HISS gives Fe2Pd3Ni3 [Pmmm] (remark: doubtful: it relaxed to a cell whose proportions differ from the given one's by over 8%) a magnetization M of 1.29 μ_B/atom.